Computed values

TM run on Ti3Al5 (Pmmm, orthorhombic) finished: formation energy from the elements = -0.43 eV per atom
r2SCAN run on HfVSi2O7 (C2, monoclinic) finished: formation energy from the elements = -3.07 eV per atom
SevenNet-0 (machine-learned potential) run on CdSiF6 (Fm-3m) finished: formation energy from the elements = -2.76 eV per atom
PBEsol+D3(BJ) run on Mg2Hg5Te7 (R3m, rhombohedral) (remark: doubtful: it includes the strain energy of another functional's geometry) finished: formation energy from the elements = -0.23 eV per atom
r2SCAN run on Sr2GaGe (Amm2, orthorhombic) finished: formation energy from the elements = -0.65 eV per atom
rVV10 run on In2PbBr6 (R3, rhombohedral) finished: formation energy from the elements = -1.00 eV per atom
optB88-vdW run on ordered PbS0.2Se0.2Te0.6 (R3m, rhombohedral) (remark: doubtful: it includes the strain energy of another functional's geometry) finished: formation energy from the elements = -0.49 eV per atom
OFR2 run on NbAsP (P4/nmm, tetragonal) (remark: doubtful: it includes the strain energy of another functional's geometry) finished: formation energy from the elements = -0.56 eV per atom
r2SCAN+SOC run on SrCaAl4Pt2Pb2 (Amm2) finished: formation energy from the elements = -0.72 eV per atom
MS2 run on SnSiO4 (P2221) (remark: doubtful: it includes the strain energy of another functional's geometry) finished: formation energy from the elements = -1.99 eV per atom
PET-OMat-S+D3(BJ) (machine-learned potential) run on MgSiS3 (R-3) finished: formation energy from the elements = -0.98 eV per atom
HSE06 run on TaNb2C3 (P4/nmm) (remark: doubtful: it includes the strain energy of another functional's geometry) finished: formation energy from the elements = -0.72 eV per atom
PBEsol run on Ag2CdSiSe4 (I-42m, tetragonal) finished: formation energy from the elements = -0.32 eV per atom
r2SCAN+D3(BJ)-ATM run on BaSrMgAs2 (Cmc21, orthorhombic) finished: formation energy from the elements = -1.31 eV per atom
r2SCAN run on CsSr2F5 (I4/mmm, tetragonal) finished: formation energy from the elements = -3.75 eV per atom
PBEsol run on CrCu5 (P4/mmm, tetragonal) (remark: not the ground state; doubtful) finished: formation energy from the elements = 0.12 eV per atom